{"formula": "the reaction CH3C(O)CHC(CH2)O* → CH3CCHC(CH2)O* + O* on Al-terminated Ni2Al3(10-11)", "xc": "optB88-vdW//rev-vdW-DF2", "remark": "not checked against measurements", "ΔE of reaction with adsorbates at infinite separation [eV]": -0.78}
{"formula": "reaction H2O* → OH* + H* on Rh(111) precovered with 1.3 hfac per nm²", "case": "1.57 nm² cell, hfac: hexafluoroacetylacetonate", "xc": "rev-vdW-DF2", "remark": "not checked against measurements", "ΔE of reaction with adsorbates at infinite separation [eV]": 0.37}
{"formula": "InGaZnO4 (amorphous)", "case": "reaction Ga-O + HBr → Ga-Br + H-O of one molecule with one Ga-O bond, attack on the Ga of one GaO5 unit, at a 1.91 Å bond selected for a low-lying product, leaving O shared by 3 Ga at 125° and 131° to that bond", "xc": "r2SCAN+rVV10", "remark": "this method missed its lab check on reaction energies; a learned potential made the glass; other bonds change too; the search is unsure in glasses with a metal; the molecule falls apart with no barrier; includes a lasting rearrangement of the glass", "reaction energy ΔE referenced to the isolated molecule and the bare glass, negative if favorable [eV]": -0.99}
{"formula": "MoI2* → MoI* + I* on the Mo/Si-terminated (110) surface of tetragonal MoSi2", "xc": "r2SCAN+rVV10//rev-vdW-DF2", "remark": "this method puts whole depositions too far uphill", "ΔE of reaction with adsorbates at infinite separation [eV]": 0.75}
{"formula": "reaction Me-amd* → CH3CNCH3* + CH3N* on Al/Cu-terminated θ-CuAl2(101)", "case": "Me-amd: N,N'-dimethylacetamidinate", "xc": "RPBE//rev-vdW-DF2", "remark": "not checked against measurements", "ΔE of reaction with adsorbates at infinite separation [eV]": -0.02}
{"formula": "non-crystalline SiC hydrogenated to 42 at.% H (cell formula Si40C44H60)", "case": "reaction Si-CH3 + H2S → Si-SH + CH4 of one molecule with one Si-CH3 bond, attack at Si in 4-fold C coordination, breaking a typical 1.86 Å bond to C, which has 3 H and 1 Si nearest neighbors and bond angles of 107°, 113° and 114° with that bond", "xc": "r2SCAN on r2SCAN+rVV10 geometries", "remark": "the same calculation in r2SCAN+rVV10 missed its lab check on reaction energies; the glass is a bond-switching model", "E(reacted glass) + E(gas-phase by-product) − E(pristine glass) − E(gas-phase reactant) [eV]": -0.82}
{"formula": "reaction NiCp(NO)* → Ni(Cp)* + NO* on Si-terminated NiSi2(111) precovered with 15.6 Si per nm²", "case": "simulation cell of 1.15 nm² in the surface plane", "xc": "rev-vdW-DF2", "remark": "this method puts whole depositions too far uphill; the surface itself rearranges", "ΔE of reaction with adsorbates at infinite separation [eV]": -0.16}
{"formula": "amorphous Si2N2O with 1.7 NH2, 3.4 OH and 3.4 NH per nm²", "case": "reaction NH2* + N2H4 → NHNH2* + NH3 (surface group's replacement), periodic cell with a 1.18 nm² cross section", "xc": "r2SCAN+rVV10", "remark": "not checked against measurements; its edge-sharing tetrahedra may be unusually reactive; one patch of a glass that a learned potential made", "ΔE_rxn (separated reactants → separated products) [eV]": -0.09, "ΔE (separated reactants → adsorbed products, before desorption) [eV]": -0.61, "desorption energy of the gaseous byproduct [eV]": 0.52}
{"formula": "hydroxylated bixbyite In2O3(111) surface with a bridging OH density of 3.4 nm⁻²", "case": "reaction OH* + tBuOH → OtBu* + H2O (surface group's replacement), 1.78 nm² slab cell", "xc": "r2SCAN+rVV10", "remark": "not checked against measurements; the product isn't quite the equation's", "ΔE_rxn from the separated reactants to the separated products [eV]": -0.34, "reaction energy ΔE, separated reactants → adsorbed products (before desorption) [eV]": -1.05, "desorption energy E_des (gaseous product) [eV]": 0.71}
{"formula": "H2(ads) → 2 H(ads) on Si-terminated tetragonal WSi2(112), Cl precoverage 9.6 nm⁻²", "case": "simulation cell of 1.24 nm² in the surface plane", "xc": "optB88-vdW//rev-vdW-DF2", "remark": "not checked against measurements; a stray imaginary mode, so a lower structure may lie near; the surface itself rearranges; the layer rearranges into a lower form than its reference; the search may have missed a lower arrangement of the layer; may include a further rebuilding of the surface", "ΔE of reaction with adsorbates at infinite separation [eV]": -0.11}
{"formula": "the reaction Si3H8* → SiH3SiHSiH3* + H* on Si-terminated IrSi(011) (axes b < a < c) precovered with 4.4 PF3 per nm²", "case": "1.57 nm² cell", "xc": "r2SCAN+rVV10//rev-vdW-DF2", "remark": "not checked against measurements; an adsorbate has partly split", "ΔE of reaction with adsorbates at infinite separation [eV]": -1.31}
{"formula": "SiH4* → SiH3* + H*, Ni/Si-terminated NiSi(111), 1.9 Me-amd nm⁻² precoverage", "case": "1.54 nm² cell, Me-amd: N,N'-dimethylacetamidinate", "xc": "optB88-vdW//rev-vdW-DF2", "remark": "not checked against measurements; an adsorbed state may be short-lived; the layer rearranges into a higher form than its reference, and a lower one may exist; the search may have missed a lower arrangement of the layer", "ΔE of reaction with adsorbates at infinite separation [eV]": -0.89}